| formula | symmetry | case | method | remark | defect formation enthalpy ΔH_f [eV] |
|---|---|---|---|---|---|
| tetragonal La8As5P | I-4 | neutral La vacancy (V_{La}) (3-fold site), 28-atom simulation cell, with respect to the elemental phases | optB88-vdW | doubtful: it includes the strain energy of another functional's geometry | 1.75 |
| triclinic Mo2Ta2C3 | P-1 | neutral Mo vacancy (V_{Mo}), 28-atom simulation cell, with respect to the elemental phases | r2SCAN | - | 2.47 |
| hexagonal Sc8Te | P-62m | neutral B interstitial defect (B_{i}), 27-site supercell, μ_Sc at the Sc-rich limit | PET-OMAD-S (machine-learned potential) | - | 0.01 |
| tetragonal Ti5CN4 | I4/mmm | neutral C vacancy (V_{C}), 50-atom simulation cell, with respect to the elemental phases | PBEsol | - | 0.81 |
| tetragonal Co8NbTa3 | P-4m2 | neutral Nb-on-Ta antisite defect (Nb_{Ta}) (next to 12 Co and 4 Ta), 24-atom simulation cell, with respect to the elemental phases | N12 | doubtful: it includes the strain energy of another functional's geometry | 0.15 |
| tetragonal Cd2RaP2 | I4/mmm | neutral P vacancy (V_{P}), 25-atom simulation cell, with respect to the elemental phases | PBEsol | doubtful | 1.48 |
| ZnAl | P4/nmm | neutral O interstitial, 32-atom cell, Al-rich | HSE06 | doubtful: it includes the strain energy of another functional's geometry | -3.34 |
| orthorhombic Ga3Sr4Ge | Pmm2 | neutral O interstitial defect (O_{i}), 32-atom simulation cell, with respect to the elemental phases | r2SCAN+D3(BJ) | doubtful: it includes the strain energy of another functional's geometry | -4.63 |
| hexagonal NbZr3C2N2 | P-6m2 | neutral C vacancy (V_{C}), 32-atom simulation cell, with respect to the elemental phases | PBEsol | - | 0.79 |
| triclinic In3BiSb2Te9 | P1 | neutral Te vacancy (V_{Te}) (site 3 of 9), 30-atom simulation cell, with respect to the elemental phases | rVV10 | - | 1.15 |
| monoclinic Zn3MgSi2O8 | C2 | neutral Li interstitial defect (Li_{i}), 28-atom simulation cell, with respect to the elemental phases | MACE-MPA-0+D3(BJ) (machine-learned potential) | - | -0.26 |
| monoclinic RhCuLi2O4 | P2/m | neutral Rh vacancy (V_{Rh}), 32-atom simulation cell, with respect to the elemental phases | SevenNet-0 (machine-learned potential) | - | 2.54 |